Calculated properties

Mo2NbRu3 [P-6m2, no. 187] was studied in r2SCAN meta-GGA, where its volume equals 14.9 Å³/atom.